Computed values

trigonal NiPtO4 [P-3m1], -2% uniaxial strain parallel to [0001]
functional: r2SCAN+SOC
CBM effective mass: 1.24 m₀